Calculated properties

At the PBEsol+DMFT level, cubic TiRuFeAl (F-43m) shows a largest lasting magnetic moment of any d shell in the paramagnetic regime of 0.625 Bohr magnetons, a largest instantaneous d-shell moment m_inst of 1.810 Bohr magnetons and a quasiparticle mass renormalisation of 1.499.
At the DFT-HSE06 level, orthorhombic CaOsN3 (Cmcm) shows a computed electronic band gap of 0.0 eV.
At the DFT-HSE06 level, Ba2Mg2Sb3 (C2/m) (+1% uniaxial strain along [001], other dimensions held) shows a mean nearest-neighbour distance of 3.059 Å, a minimum first-shell distance around Mg of 2.830 Å and a largest Mg–ligand distance in the first coordination shell of 3.036 Å.
According to r2SCAN+SOC, orthorhombic BaSrCdLaTe4 (Imma) (Imma site ordering, fraction of unlike pairs = 50%) (remark: doubtful: it includes the strain energy of another functional's geometry) has a ΔE relative to the P2/m configuration of 1.258 meV atom⁻¹.
At the DFT-HSE06 level, SnHg2STe2 (P3m1) (remark: doubtful: it includes the strain energy of another functional's geometry) shows a ΔE_f of -0.2 eV/atom.
According to HSE06+D3(BJ), triclinic C19H15NO6S4 (P-1) (under 0.5 GPa) (remark: doubtful: the cell isn't fully relaxed) has a lowest optical phonon frequency at Γ (imaginary shown as negative) of 33.27 1/cm.
According to DFT-PBEsol, monoclinic ZrTi2WC4 (C2/m) has a ΔE_f of -0.7 eV/atom.
At the DFT-r2SCAN level, CsTlRuBr6 (P42/mmc) (remark: doubtful: the run may have ended in a false, metastable or unconverged electronic or spin state) shows a density of states within about 0.4 eV of the Fermi energy of 0.427 states/eV per atom, a near-E_F spin polarization of -99.69 %, a largest single-site spin moment (m_max) of 1.468 Bohr magnetons and a ΔE relative to the F-43m configuration of -2.318 meV atom⁻¹.
According to rVV10, C18H12N2O2 (C2) (at 2 GPa) has a lowest optical phonon frequency at Γ (imaginary shown as negative) of 65.17 1/cm.
At the PBEsol+DMFT level, trigonal IrNi4Ag (P3m1) shows a largest lasting magnetic moment of any d shell in the paramagnetic regime of 0.412 Bohr magnetons, a largest instantaneous d-shell moment m_inst of 1.048 Bohr magnetons and a quasiparticle mass renormalisation of 2.357.
At the HSEsol level, SrPdSn2 (Cmcm) shows a lowest optical phonon frequency at Γ (imaginary shown as negative) of 45.65 1/cm.
At the DFT (LDA) level, trigonal LaPtSbO6 (P-31m) (remark: doubtful: it includes the strain energy of another functional's geometry) shows a ΔE relative to the P312 configuration of 55.47 meV atom⁻¹.